First-principles data

HSE06 on r²SCAN geometries predicts that a recoil event initiated on the nitrogen sublattice of disilicon dinitride oxide (Si2N2O) (sinoite-type, c < b < a setting, 3-coordinated by Si, 200-atom cell, T = 0 K, PKA direction ~3° from [010], 26° from the closest bond direction, passing 0.6 Å from the N atom 2.8 Å ahead, one run, E_PKA = 27.1 eV) (remark: not checked against measurements) has an energy stored in the relaxed damage of 7.24 eV.
LAK on r²SCAN geometries gives an O atom (bonded to 4 In; 3.05 Å from the defect) at an O vacancy (charge 0; the missing O was bonded to 3 In and 1 Zn; nearest metals In at 2.0 Å, In at 2.2 Å, In at 2.5 Å, Zn at 3.3 Å and In at 3.5 Å) in indium zinc oxide (amorphous, 5 In per 1 Zn) (remark: such values missed their lab check; a learned potential made the glass; it may ionize in a larger cell) a quadrupole coupling C_Q of ¹⁷O of 1.90 MHz.
B3LYP-D4/C-PCM with no outer waters predicts that aqueous [Cd(C2HO4)(H2O)5]⁺ (octahedral, singlet, ligand bound by 1 carboxyl O, protonated at carboxyl O; ligand, in any protonation state: oxalate) has a bond length from Cd to the ligand's carboxyl O of 2.296 Å, a shortest bond length from Cd to water of 2.333 Å and a longest bond length from Cd to water of 2.357 Å.
LC-ωPBE-D3(BJ)/SMD//B3LYP-D4 predicts that F⁻-induced Si–O bond scission in the SiO2 model cluster Si(OH)3-OSi(OH)2F in water (explicit solvation by 3 further H2O, 1 mol dm⁻³ etchant, by an associative mechanism) (remark: this method missed its lab check; the change with temperature is unreliable) has a log10 of the Eyring rate per bond in s⁻¹ (80 °C, 1 mol/L of etchant) of 3.1.
ωB97X-D3(BJ) gives the gas-phase ligand exchange TaHF4 + BH3 → TaH2F3 + BH2F a Ta-H distance (new bond in the first product) of 1.75 Å, a Ta-H Mayer bond order (new bond in the first product) of 0.97, a Hirshfeld charge on the Ta in the first product of 0.84 e, a B-F distance (new bond in the second product) of 1.32 Å, a B-F Mayer bond order (new bond in the second product) of 1.21 and a Hirshfeld charge on the B in the second product of 0.26 e.
PBEsol on r²SCAN geometries predicts that vacancy-assisted Sc migration in nickel monosilicide (NiSi) [Pnma] (Ni-substitutional, in a pair with V_Ni, axes chosen so that c > a > b) (remark: the same calculation in r2SCAN missed its lab check; an upper bound) has an activation energy of diffusion at a fixed vacancy concentration of 1.47 eV.
HSE06//r²SCAN+rVV10 predicts that an isolated Cr adatom on H-terminated Si(100)-(2×1) (one H per dimer atom) (remark: the same calculation in r2SCAN+rVV10 missed its lab check on barriers; the adatom is metastable, as it's lower once it enters or rearranges the surface; it lies within the top layers, so is no ordinary adatom; may depend on the cell and k-mesh) has a hopping diffusion barrier in the easiest direction of 0.167 eV.
PBE0-D3(BJ) on r²SCAN+rVV10 geometries predicts that the reaction Nb-O + HCl → Nb-Cl + H-O of one molecule with one Nb-O bond in vitreous Nb2O5 (one site picked for a low-lying product, d(Nb–O) = 1.87 Å, ∠Nb–O–Nb = 111°, attacked Nb bound to 5 O, leaving O to 2 Nb) (remark: a learned potential made the glass) has a calculated gap of the cell at Γ (before the molecule comes) of 4.87 eV.
rev-vdW-DF2 gives the band of the rock of BH2 bonded to B and N (one mode per cell) at the reacting site after the step N-H* + B2H6 → N-B2H5* + H2 on β-Si3N4(0001) surface terminated with 6.0 NH2 and 6.0 NH per nm² (1.5 nm² surface cell) (remark: such values missed their lab check in r2SCAN+rVV10; the product may have lower forms) a harmonic wavenumber of 924 cm-1.
G0W0@ωB97X-D3(BJ)//ωB97X-D3(BJ) predicts that gaseous C5F10O (name: perfluoro(3-methyl-2-butanone)) has a binding energy of occupied level 1 (counted from the highest, with levels of like energy grouped) of 12.1 eV, a binding energy of occupied level 2 (counted from the highest, with levels of like energy grouped) of 14.2 eV, a binding energy of occupied level 3 (counted from the highest, with levels of like energy grouped) of 15.5 eV, a binding energy of occupied level 4 (counted from the highest, with levels of like energy grouped) of 16.1 eV, a binding energy of occupied level 5 (counted from the highest, with levels of like energy grouped) of 16.5 eV and a binding energy of occupied level 6 (counted from the highest, with levels of like energy grouped) of 16.9 eV.
r2SCAN meta-GGA predicts that interstitial H near the interface of nitrided SiO2 on Si(110) (0.5 Å deep in the amorphous SiO2 measured from interface #1, number of bonds: 1 to N for charge +1 e, 1 to Si for charge -1 e) (remark: one site in one model; one charge is only metastable; the same calculation in HSE06 missed its lab check) has a transition level above valence band of Si (+1/-1) of 0.98 eV.
optB86b-vdW on r²SCAN geometries gives Sb on Ti's site in Ti5Si3 [P63/mcm] (the lowest of the inequivalent sites) (remark: not checked against measurements) a solution energy (against bulk Sb and bulk Ti) of 2.63 eV.
r2SCAN meta-GGA gives an O atom (bonded to 1 In and 3 Zn; 3.54 Å from the defect) at interstitial H (charge -1; as a hydroxyl; nearest metals Zn at 2.5 Å, Zn at 2.7 Å, In at 2.8 Å, Zn at 2.8 Å and In at 3.1 Å) in indium zinc oxide (amorphous, 1 In per 2 Zn) (remark: such values missed their lab check; a learned potential made the glass; it may ionize in a larger cell; metals trap two of the electrons, and in HSE06 such forms are almost never as stable as charge +1; includes a lasting rearrangement of the glass) a quadrupole coupling C_Q of ¹⁷O of -1.65 MHz and a field-gradient asymmetry η of 0.48.
r²SCAN+rVV10 gives Y_1 on Ag(111) a distance to the nearest Ag atom (at the easiest hop's saddle) of 2.73 Å, a height above the clean surface's outermost atom (at the easiest hop's saddle) of 2.09 Å, a Bader charge (at the easiest hop's saddle) of 1.39 e and a magnitude of its Hirshfeld spin moment (at the easiest hop's saddle) of 0.00 μB.
r²SCAN+rVV10 predicts that the etch step *MoF5 + *F → MoF6(g) (the Mo is an adatom, and takes F from the terrace) on Mo(110) with a terrace F density of 8.0 per nm² (1.12 nm² supercell) (remark: not checked against measurements) has a reaction energy (to the separated products) of 4.75 eV.
r2SCAN meta-GGA gives an additional H atom in a-Ru80P20 (single-cell result, most stable binding site, local environment Ru 1.87, 1.89, 1.97, 2.04, 2.05 Å, without zero-point energy) (remark: this method missed its lab check on diffusion barriers; a learned potential made the glass) a solution energy at the most stable site (per atom, from H2 gas) of 0.07 eV.